DFT results

| Crystal | Space group | Method | ⟨dNN⟩ (Sc site, 6-fold coordination) [Å] |
|---|---|---|---|
| CuScCl4 | P2/m | PBE+D3(BJ) | 2.500 |